DFT results

| Formula | Space group | Method | Result |
|---|---|---|---|
| MnIn2AlO6 | R3 | PBEsol | heat of formation -1.95 eV/atom |
| Ca4HgPb2 | R-3m | PBEsol+D3(BJ) | volume 29.0 Å³/atom |